optPBE-vdW gives a neutral Co vacancy in V2CoNiSi2 [P-4m2] (24-atom cell) a density of electronic states g(E) within roughly 0.4 eV on either side of the Fermi level of 0.869 states/eV per atom and a maximum site-projected spin moment of 0.000 μB.